Formula & Case & Functional & Remark & h_B above the clean-surface top atomic plane [Å] & Deviation of the boron atom from the regular lattice position [Å] & B–Si NN distance [Å] & B–Mo NN distance [Å] & Bader charge of the boron atom [e] & Maximum displacement of the host atoms [Å] \\
\hline
B_Mo defect 5.0 Å beneath the Si-terminated surface of tetragonal MoSi$_{2}$(112) & B displaced from the lattice site after relaxation & rev-vdW-DF2 & metastable, as the impurity lies lower away from the site & -5.23 & 1.33 & 1.99 & 2.26 & -1.36 & 0.28 \\